{"compound": "Ag7Al", "space_group": "I4/mmm", "method": "PET-OMat-S (machine-learned potential)", "energy of formation [eV per atom]": -0.04}
{"compound": "rhombohedral Y₄PdAg₂Ga", "space_group": "R3̄m", "method": "HSE06", "remark": "doubtful: it includes the strain energy of another functional's geometry", "energy of formation [eV per atom]": -0.61}
{"compound": "monoclinic TiSbSe₄", "space_group": "C2/m", "system": "2D slab, 1 layer thick", "method": "HSE06+D3(BJ)", "remark": "doubtful: it includes the strain energy of another functional's geometry", "energy of formation [eV per atom]": -0.55}
{"compound": "Cu3AgCd2Ge2S2Te6", "space_group": "P1", "method": "MACE-MPA-0 (machine-learned potential)", "energy of formation [eV per atom]": -0.24}
{"compound": "orthorhombic LaAuCu₂", "space_group": "Cmcm", "method": "TM", "remark": "doubtful: it includes the strain energy of another functional's geometry", "energy of formation [eV per atom]": -0.29}
{"compound": "tetragonal LaCdIn₂Al₄", "space_group": "P4/mmm", "method": "WC", "energy of formation [eV per atom]": -0.09}
{"compound": "monoclinic Ti₂VSe₆", "space_group": "C2/m", "method": "vdW-DF2", "energy of formation [eV per atom]": -0.94}
{"compound": "ZrTi2C3", "space_group": "I4/mmm", "method": "r2SCAN", "energy of formation [eV per atom]": -0.97}
{"compound": "hexagonal YNb₂B₆", "space_group": "P6/mmm", "method": "r2SCAN", "energy of formation [eV per atom]": -0.74}
{"compound": "orthorhombic Mg₂Cu", "space_group": "Fddd", "method": "PET-OMat-S (machine-learned potential)", "energy of formation [eV per atom]": -0.11, "experimental value": "formation enthalpy -6.95 kcal/mol (298 K)"}
{"compound": "trigonal MgLaAu₂Zn₂", "space_group": "P3̄m1", "method": "r2SCAN", "energy of formation [eV per atom]": -0.62}
{"compound": "tetragonal Hf₂Ni₂AlAs", "space_group": "I4̄2d", "method": "PET-OMat-S (machine-learned potential)", "energy of formation [eV per atom]": -0.69}
{"compound": "NiTi", "space_group": "P21/m", "method": "rMS-RPBEl", "remark": "doubtful: it includes the strain energy of another functional's geometry", "energy of formation [eV per atom]": -0.43, "experimental value": "NiTi (CsCl type, Pm-3m): formation enthalpy -0.345 eV/atom (298 K)"}
{"compound": "Pt9CuZn2", "space_group": "P4/mmm", "method": "r²SCAN+SOC", "remark": "doubtful: it includes the strain energy of another functional's geometry", "energy of formation [eV per atom]": -0.26}
{"compound": "orthorhombic Cs₂PdAuO₄", "space_group": "Amm2", "method": "BLYP", "remark": "doubtful: it includes the strain energy of another functional's geometry", "energy of formation [eV per atom]": -0.95}
{"compound": "monoclinic Sc₂Mn₃ZnCd₃", "space_group": "Cm", "method": "HSE06", "energy of formation [eV per atom]": 0.56}
{"compound": "triclinic Al₃GaS₂Se₄", "space_group": "P1", "method": "r2SCAN", "energy of formation [eV per atom]": -1.00}
{"compound": "LiTl2TiCl6", "space_group": "P-3m1", "method": "r2SCAN", "energy of formation [eV per atom]": -1.69}
{"compound": "tetragonal LaCuAlSi₂", "space_group": "I4̄m2", "method": "LDA", "remark": "doubtful: it includes the strain energy of another functional's geometry", "energy of formation [eV per atom]": -0.52}
{"compound": "tetragonal V₅S₄", "space_group": "I4/m", "method": "HSE06", "remark": "doubtful: it includes the strain energy of another functional's geometry", "energy of formation [eV per atom]": -1.07}
{"compound": "orthorhombic Hf₂TiMo₉", "space_group": "Immm", "method": "r²SCAN+SOC", "energy of formation [eV per atom]": -0.08}
{"compound": "orthorhombic SrPd₅Bi₂", "space_group": "Immm", "method": "r²SCAN+SOC", "remark": "doubtful: it includes the strain energy of another functional's geometry", "energy of formation [eV per atom]": -0.36}
{"compound": "orthorhombic RuCo₂Ni₂Al₅", "space_group": "Amm2", "method": "PBEsol", "energy of formation [eV per atom]": -0.64}
{"compound": "Sc2CoSiGe", "space_group": "C2/m", "method": "HSE06", "remark": "doubtful: it includes the strain energy of another functional's geometry", "energy of formation [eV per atom]": -0.79}